Compound & Symmetry & Functional & Remark & Result \\
\hline
Zr$_{3}$Sn & P6$_{3}$/mmc & MACE-MPA-0 (machine-learned potential) & doubtful: the cell is unstable against strain in DFT & compression modulus 114 GPa \\
SnF$_{4}$ (tin tetrafluoride) & C2/c & rVV10 & - & effective mass of electrons 0.48 mₑ \\
Ru$_{3}$Mo$_{4}$ & I4/mmm & PBEsol & doubtful: the cell is unstable against strain in DFT & elastic stiffness coefficient c$_{11}$ 297.7 GPa; elastic stiffness coefficient c$_{12}$ 322.5 GPa; elastic stiffness coefficient c$_{13}$ 232.4 GPa; elastic stiffness coefficient c$_{33}$ 317.8 GPa; elastic stiffness coefficient c$_{44}$ 100.4 GPa \\
Ti$_{2}$Fe & I4/mmm & PET-OMat-S (machine-learned potential) & without LO-TO splitting & highest optical phonon frequency at Γ 348 1/cm \\